| crystal | space group | method | mean distance from the Ir site to its 10 nearest neighbours [Å] |
|---|---|---|---|
| IrGe | C2/m | DFT (PBEsol) | 2.664 |
| CoIr2PdGe4 | Pm | DFT (PBEsol) | 2.674 |